Within LDA, an ultrathin sheet of Cd1 O4 Sn3 (space group Amm2, #38) (2 ML) (remark: doubtful) is found to have an electron affinity of 4.89 eV.
Phosphorus substituting for silicon (site 1 of 5) in C1 Si9 (space group I-4m2, #119) (site fraction 1/45) was studied in r²SCAN, where its substitutional energy equals 0.05 eV.